When an ordered substitutional alloy with Sc occupying 1/8 of the Ga sites in gallium(III) arsenide (F-43m) (charge-neutral Ga7ScAs8 cell with F-43m symmetry) is calculated with DFT (r2SCAN) (remark: good to about 1 Å³), the misfit volume per Sc solute atom with respect to the pure host is 12.7 Å3.